formula & system & theory & remark & transition-state energy relative to the separated reactants [eV] & activation barrier relative to the adsorbed state [eV] & transition-state destabilization by the inhibitor (positive if raised), inhibited minus uninhibited surface at their respective best sites [eV] \\
\hline
SiOCH, modeled as methylated amorphous SiO$_2$ with 2.8 Si-CH$_3$ and 1.4 OH per nm² & reaction Ru(tmm)(CO)3 → Ru(tmm)(CO)2* + CO (Ru(tmm)(CO)3 = tricarbonyl(trimethylenemethane)ruthenium) at a full inhibitor layer of 1,3-dimethylimidazol-2-ylidene (bound by IMe + H* → C5H9N2*; 0.7 per nm²), lateral cell area: 1.45 nm² & HSE06-D3(BJ)//r2SCAN+rVV10 & not checked against measurements; an unconfirmed saddle; one patch of a glass that a learned potential made; the slab may have a lower form & 1.13 & 1.71 & -0.03 \\